| Formula | Symmetry | Method | Remark | Result |
|---|---|---|---|---|
| Al2TeSe | R3m | rev-vdW-DF2 | - | calculated smallest valence-to-conduction band gap at the same k-point 1.165 eV |
| NiCu₂Ag₂ | Cm | SCAN | - | electronic DOS in a window of about ±0.4 eV centered on the Fermi energy 0.513 states/eV per atom |
| CaScAu₂Pb₂ | P3̄m1 | GGA-PBEsol | doubtful: it relaxed to a cell whose proportions differ from the given one's by over 8% | formation energy -0.52 eV atom⁻¹ |
| TiRh3In2 | P4/mmm | GGA-PBEsol | without LO-TO splitting | maximum zone-center phonon frequency (no LO-TO splitting) 267 1/cm |
| Pd₃Al | I4/mcm | r2SCAN+SOC | - | cell volume per atom 14.6 A^3/atom |
| Zn₅SeTe₄ | I4̄m2 | r2SCAN+D3(BJ)+SOC | doubtful: it includes the strain energy of another functional's geometry | formation energy -0.57 eV atom⁻¹ |
| Hg₂AsI₂ | P1̄ | rVV10 | - | cell volume per atom 34.3 A^3/atom |
| PtNi2Ga | P4/mmm | GGA-PBEsol | - | net magnetic moment μ 0.14 Bohr magnetons per atom |